Compound; System; Functional; Remark; Result
aminated m-HfO2(001) (3.8 μ-NH2 nm⁻², 3.8 μ-OH nm⁻²); "C atom (bonded to H and 2 C; one of 3 alike) of intact adsorbed pyridine, 0.95 nm⁻² coverage"; HSE06 ΔSCF on r2SCAN+rVV10 geometries; "its lab check passed, but had no case like this; the surface is metastable, as it has a lower form; less sure, as electrons probably drifted into a level that the hole pulls down"; core-level C 1s binding energy (from the vacuum level of the adsorbate-free surface, calibrated to one measured line) 290.39 eV
pristine Ir(111); "C atom (bonded to 3 H and B, and to Ir of the surface; one of 3 alike) of intact adsorbed BMe3, 0.98 nm⁻² coverage"; RPBE ΔSCF on r2SCAN+rVV10 geometries; "its lab check passed, but had no case like this; at best metastable, as a reacted form is lower"; core-level C 1s binding energy (from the Fermi level, calibrated to one measured line) 283.68 eV